polar orthorhombic (Pca21) Hf0.5Zr0.5O2 with Y on 6.25% of the cation sites and Ta on 6.25% of the cation sites, (001) film at 0% biaxial strain, one quasi-random Hf14Zr14Y2Ta2O64 cell, uniform polarization reversal with oxygen crossing the cation planes, through Pbcm / DFT (LDA) (remark: not checked against measurements) / switching barrier 146.8 meV per formula unit / energy of the reversed state relative to the start, with the dopants left in place -0.2 meV per formula unit / spontaneous polarization (half the charge switched along c) 67.1 μC/cm²
wz-Zn$_{0.67}$Mg$_{0.33}$O with Zr and compensating vacancies on 2.08% and 2.08% of the cation lattice sites, respectively, stress-free, single Zn$_{30}$Mg$_{16}$ZrO$_{48}$ special quasirandom structure, lowest-barrier path found without constraints for polarization reversal in 48 formula units / DFT (LDA) (remark: not checked against measurements) / switching barrier 28.1 meV per formula unit
polar orthorhombic (Pca21) Hf$_{0.5}$Zr$_{0.5}$O$_{2}$ with Er on 6.25% of the cation sites and compensating vacancies on 1.56% of the O sites, uniform switching through the tetragonal structure, (001) film, ε$_{biax}$ = +2%, one quasirandom Hf$_{15}$Zr$_{15}$Er$_{2}$O$_{63}$ cell / r2SCAN+rVV10 (remark: not checked against measurements; the path passes a structure below both polar states; the tetragonal structure is no minimum here, so the path may pass by others) / switching barrier 44.5 meV per formula unit
polar orthorhombic (Pca21) HfO2 with Y on 6.25% of the cation sites and compensating vacancies on 1.56% of the O sites, (001) film at -1% biaxial strain, one quasi-random Hf30Y2O63 cell, uniform polarization reversal through the tetragonal structure / DFT (LDA) (remark: not checked against measurements) / switching barrier 59.9 meV per formula unit / energy of the reversed state relative to the start, with the dopants left in place 17.6 meV per formula unit / spontaneous polarization (half the charge switched along c) 53.9 μC/cm²
ferroelectric ZrO$_{2}$ (space group Pca2_1) doped with aluminum at 12.5% of the cation sites in clusters of neighboring atoms and compensated by vacancies at 3.12% of the oxygen sites, zero stress, Zr$_{28}$Al$_{4}$O$_{62}$ supercell, homogeneous switching with the polar and spacer layers exchanging roles / DFT-PBEsol (remark: not checked against measurements) / switching barrier 34.9 meV per formula unit / energy of the reversed state relative to the start, with the dopants left in place 27.9 meV per formula unit / spontaneous polarization (half the charge switched along c) 43.8 μC/cm²
polar orthorhombic (Pca21) HfO2 with Sr on 6.25% of the cation sites and Nb on 12.5% of the cation sites, stress-free, one quasi-random Hf26Nb4Sr2O64 cell, lowest unconstrained path found for polarization reversal in 32 formula units / HSE06 on r2SCAN+rVV10 geometries (remark: not checked against measurements) / switching barrier 22.4 meV per formula unit
polar orthorhombic (Pca21) ZrO2 with Sc on 6.25% of the cation sites and Cl on 3.12% of the anion sites, stress-free, one quasi-random Zr30Sc2O62Cl2 cell, uniform polarization reversal through the tetragonal structure / DFT-r2SCAN (remark: not checked against measurements) / switching barrier 61.5 meV per formula unit / energy of the reversed state relative to the start, with the dopants left in place 19.1 meV per formula unit / spontaneous polarization (half the charge switched along c) 49.1 μC/cm²
polar orthorhombic (Pca21) Hf$_{0.5}$Zr$_{0.5}$O$_{2}$ with Ca on 6.25% of the cation sites and compensating vacancies on 3.12% of the O sites, film orientation (001), +2% biaxial strain, single quasi-random Hf$_{15}$Zr$_{15}$Ca$_{2}$O$_{62}$ supercell, lowest unconstrained path located for switching 32 formula units / DFT-PBEsol (remark: not checked against measurements; its saddle is one of uniform reversal) / switching barrier 30.7 meV per formula unit